Q: What does r2SCAN+rVV10 give for FrIBr6 (C2/m)?
A: The shortest Br–Br distance is 2.39 Å, the NN I–Br separation is 2.69 Å and the NN Fr–Br separation is 3.64 Å.

Task: estimate the r²SCAN result for NPtSr2Zn (No. 11).
Answer: absorption cross section per particle volume (C_abs/V) for a small sphere immersed in water, 400 to 700 nm 16 μm²/μm³ and absorption cross section per particle volume (C_abs/V) for a small sphere immersed in water, 700 to 1350 nm 8.7 μm²/μm³